H2S on β-Si3N4(0001) (6.0 Si-H/nm², 6.0 NH/nm²), coverage 0.67 per nm², intact / r2SCAN+rVV10 / net charge of the adsorbed species by Bader partitioning: 0.02 e / shift in the local vacuum level above the surface upon adsorption: -0.12 eV
a-InGaO (In:Ga = 3:1), O atom (bonded to 4 In; 2.77 Å from the defect) at an O vacancy (charge 0; the missing O was bonded to 3 In; nearest metals In at 1.7 Å, In at 2.0 Å, In at 2.1 Å, In at 3.7 Å and In at 3.7 Å) / DFT-r2SCAN (remark: not checked against measurements; a learned potential made the glass; the structure isn't a minimum in HSE06; it may ionize in a larger cell; with the core hole its sign may differ) / initial-state chemical shift of the O 1s binding energy from its mean in the defect-free film: 0.57 eV / O 1s BE shift (initial state only, same atom, defective minus pristine): 0.35 eV
dissociation of adsorbed SiH3OC(CH3)(CHC(CH3)(O)) into acac* and SiH3* on Rh(111), acac: acetylacetonate / r2SCAN+rVV10//rev-vdW-DF2 (remark: the same calculation in rev-vdW-DF2 missed its lab check; the barrier may be far too high, as the path may not begin at the reactant's lowest pose; it probably has a faster way to split; no saddle was found on the path; the slab's lower magnetic state isn't used; a reactant or product has no intact minimum; further bonds break past the saddle) / maximum energy along the proposed reaction path, relative to the gas-phase reactant: -1.14 eV
gas-phase dissociative electron attachment e⁻ + RuCpMe(CO) → RuCp(CO)⁻ + CH3 / ωB97M-V//ωB97X-D3(BJ) (remark: not checked against measurements) / E_th (thermochemical, 0 K): 1.40 eV